Simulation summary

Calculations on orthorhombic Y2Ir2In (Immm, no. 71) (under biaxial strain of +1.5% in the (100) plane) with LDA yield a volume of 20.8 Å³/atom.
With HSE06, we obtain for hexagonal YHfCu4Al2 (P-6m2, no. 187) a volume of 16.4 Å³/atom.